DFT results

When Cs3LiCe2Se6 (cesium lithium cerium selenide) (#12) is calculated with r2SCAN+rVV10 shifted to the HSE06 gap, the calculated onset above band gap is 0.17 eV, the onset of direct absorption at 10 per μm is 2.24 eV, the direct absorption at 589 nm is 0.20 per μm and the efficiency of an ideal solar cell 0.5 μm thick by direct absorption is 18.1 %.